r2SCAN on r2SCAN+rVV10 geometries gives a surface O atom (bonded to Al, and to Si of the adsorbate; accepting an H bond from O; 0.4 Å below the adsorbate-free surface's top heavy atom) beside reacted SiMe3Cl (split into C3H9Si (on O) and Cl (with no bond to the surface)) on amorphous Al2O3 with 7.2 OH groups/nm² (areal coverage of 0.90 per square nanometer) (remark: one small patch, and a learned potential made the glass; the surface is metastable, as it has a lower form; other products may be lower) a Q_Bader of O (ground state) of -1.63 e and a Bader charge on core-ionised O, counting the hole's positive charge of -0.92 e.
r2SCAN predicts that Cu at the coincidence interface of Ru(0001) with Si-terminated 3C-SiC(111) (one solute atom per 0.76 nm², matched at 4:3 surface cells, rotated by 30°, SiC strained by 1.4% and 1.4%) (remark: not checked against measurements; an idealized interface, with no sites tried inside the SiC) has a ΔE_seg (free surface) for a solute moving from a bulk Ru substitutional site onto the Ru fracture surface, negative if bound of -0.92 eV.
r2SCAN-D4//ωB97X-D3(BJ) gives gaseous RhCl(OH) (name: chloro(hydroxo)rhodium) (remark: not checked against measurements) an IP_vert of 9.35 eV, an IE_ad of 9.37 eV, a VEA of 2.41 eV, an AEA of 2.54 eV and a vertical detachment energy (VDE) of the anion of 2.67 eV.
LAK + Landauer transport predicts that interstitial C at the asymmetric 35.4° grain boundary (1 -4 1)/(-11 -4 5) (Σ27) in bcc Mo (site ranked 7 of 67 from the most stable by a learned potential, 0.79 solute atoms per nm²) (remark: the same calculation in r2SCAN missed its lab check on pure metals' clean boundaries) has an added area-specific resistance vs. the undoped boundary of 0.048 fΩ m², an AR of 1.04 fΩ m², a mean electron reflection probability for incidence from the (1 -4 1) grain of 55.5 %, a mean electron reflection probability for incidence from the (-11 -4 5) grain of 54.7 % and a ballistic Landauer conductance per unit area of 0.5276 ×10¹⁵ S/m².
ωB97M-V//PBE0-D3(BJ) gives gaseous Te(NMe2) a spin multiplicity of the ground state of 2.
transition-state theory on rev-vdW-DF2//r2SCAN+rVV10 gives the reaction [C2H3O2]* + Ta(NMe2)5 → NMe2* + [C2H3O2]Ta(NMe2)4 (Ta(NMe2)5 = pentakis(dimethylamido)tantalum) at a full inhibitor layer of acetic acid (bound by AcOH + OH* → C2H3O2* + H2O; 3.4 per nm²), less one molecule per cell, on amorphous SiO2 with 4.1 OH/nm² (at a gas pressure of 10 Pa, in a 1.45 nm² simulation cell) (remark: not checked against measurements; an unconfirmed saddle; one patch of a glass that a learned potential made; the separated products may be too high; the slab has a lower form; with estimated vibrations) a log10 of the site-normalized net reaction rate in s⁻¹ at 150 °C, with competing channels neglected of -12.7, a log10 of the site-normalized net reaction rate in s⁻¹ at 250 °C, with competing channels neglected of -10.9 and a log10 of the site-normalized net reaction rate in s⁻¹ at 350 °C, with competing channels neglected of -9.6.
ωB97M-V//PBE0-D3(BJ) gives the gas-phase reaction ZrCl4(py) → ZrCl4 + pyridine (py: pyridine) (remark: not checked against measurements) a bond dissociation energy at 298 K (as an enthalpy) of 95.2 kJ mol⁻¹, a ΔG_r at 298 K and 1 bar of 50 kJ mol⁻¹, a ΔG_r at 500 K and 1 bar of 17 kJ mol⁻¹ and a ΔG_r at 700 K and 1 bar of -15 kJ mol⁻¹.
a collision-limit estimate on r2SCAN-D4//PBE0-D3(BJ) gives the gas-phase reaction SbMe2(SH) → SbMe2 + SH (remark: not checked against measurements) a log10(k∞,max/s⁻¹) at 200 °C of -11.8, a log10(k∞,max/s⁻¹) at 300 °C of -6.7 and a log10(k∞,max/s⁻¹) at 400 °C of -3.2.